DFT results

Zr6C5O (space group C2/m), (131) surface; r2SCAN; γ_surf 1.65 J/m^2
Au3Ga2Rb(100) surface (space group Pnma, no. 62); r2SCAN; γ_surf 0.60 J/m^2